| compound | space group | system | functional | remark | result |
|---|---|---|---|---|---|
| In4P3Sb | P-43m, #215 | - | PET-OMat-S+D3(BJ) (machine-learned potential) | - | mean atomic volume 27.8 Å³ per atom |
| MoV2TiO6 | R3, #146 | (11-20)-plane biaxial strain: -2.4% | HSE06 hybrid DFT | doubtful | net magnetization 0.20 μB/atom |
| Si2CN4 | Aea2, #41 | -2.4% uniaxial deformation along [100] | r2SCAN meta-GGA | - | calculated VBM–CBM gap 4.93 eV |
| Ga3CuBa | I4mm, #107 | - | DFT (PBEsol) | - | enthalpy of formation -0.38 eV/atom |
| NiSbTe | P3m1, #156 | - | r2SCAN+rVV10 | - | mean atomic volume 22.3 Å³ per atom |
| NbTaAs2 | Imm2, #44 | - | DFT-LDA | without LO-TO splitting | maximum zone-center phonon frequency (no LO-TO splitting) 280 cm^-1 |
| BaScTe2F | P4/mmm | - | DFT (PBEsol) | doubtful | mean κ_lat (T = 300 K) 5.220 W/(m·K); κL perpendicular to c at 300 K 3.946 W/(m·K); Tr(κL)/3 at 300 K with zero isotopic mass variance 5.267 W/(m·K) |
| Al2Fe5 | R-3m, #166 | - | DFT-LDA | doubtful: it includes the strain energy of another functional's geometry | enthalpy of formation -0.23 eV/atom |
| Ga2In2P3As | R3m, #160 | - | PET-OMat-S (machine-learned potential) | - | minimum optical phonon frequency ω_min at the Γ point (imaginary modes negative) 39.45 cm^-1 |
| ZrMnAg2Se4 | Fmm2, #42 | - | DFT (PBEsol) | - | me* 1.04 m_0 |
| SnHf2S3Se3 | P3m1, #156 | (0001)-plane biaxial strain: -3% | rVV10 | - | mean atomic volume 23.5 Å³ per atom |
| Ag2GaBS4 | I-4 | - | MVS | - | hole effective mass (harmonic mean over directions) 0.887 m_0 |
| IrAgS2 | P-3m1, #164 | - | HSE06 hybrid DFT | - | mean atomic volume 17.6 Å³ per atom |
| InY5 | P4/mmm, #123 | - | DFT (PBEsol) | - | DOS within ~0.2 eV of EF 1.268 states/eV per atom; arithmetic mean of the Voigt and Reuss shear moduli 26.51 GPa; Young's modulus (Voigt–Reuss–Hill average) 66.92 GPa; elastic modulus C11 79.29 GPa; elastic modulus C12 19.78 GPa; elastic modulus C13 39.90 GPa |
| ZnCdSi2As4 | I-4, #82 | - | PBEsol+D3 | - | enthalpy of formation -0.11 eV/atom |
| LaLuZrGa2 | F222 | - | vdW-DF-C09 | - | DOS within ~0.4 eV of EF 1.048 states/eV per atom |
| CsNaMg2Bi2 | P4mm | - | DFT (PBEsol) | doubtful: the gap is so narrow that the bands may be inverted | hole effective mass (harmonic mean over directions) 0.365 m_0 |
| Sr2CdO3 | I4/mmm | - | SevenNet-l3i5+D3(BJ) (machine-learned potential) | - | bulk modulus B0 89 GPa |
| Co2CaGe2 | I4/mmm, #139 | - | MACE-MPA-0 (machine-learned potential) | - | mean atomic volume 16.3 Å³ per atom |
| Sr2SeTe | R-3m | - | SevenNet-l3i5 (machine-learned potential) | - | energy relative to the P4/mmm phase -25.31 meV per atom |
| MoCu2Br6 | R-3, #148 | - | rVV10 | - | unit-cell edge length a 6.629 Å; c 18.53 Å; ρ_calc 4.962 g/cm^3; mean NN distance 2.408 Å |
| NiSn2 | Fm-3m | - | DFT (PBEsol) | - | minimum optical phonon frequency ω_min at the Γ point (imaginary modes negative) 146.2 cm^-1 |
| BaAuSb | I41md | - | r2SCAN meta-GGA | - | DOS within ~0.4 eV of EF 0.200 states/eV per atom |
| AlCoIrZr | F-43m, #216 | - | vdW-DF2 | - | enthalpy of formation -0.78 eV/atom |